DFT results

LiCrS2 [C2/m]
functional: optB88-vdW
hole effective mass (harmonic mean over directions): 1.556 m₀
max. atomic spin moment ms: 2.652 μ_B
lab value: LiCrS2 (P-3m1): ordered moment 2.26 μB (for Cr, powder neutron diffraction)

tungsten bronze Nb5LaK2O15, (001) in-plane biaxial strain of -1.2%
functional: PBEsol
hole effective mass (harmonic mean over directions): 2.236 m₀
strain energy: 4.279 meV per atom
⟨σ∥⟩ (tension positive): -4.314 GPa

KLaZrSnO6 [P-421m]
functional: PBEsol
hole effective mass (harmonic mean over directions): 1.336 m₀
ΔE relative to the I-4 configuration: 5.145 meV per atom

C4H2N4S4 [C2/c], at 4.5 GPa
functional: rVV10
remark: doubtful
hole effective mass (harmonic mean over directions): 2.807 m₀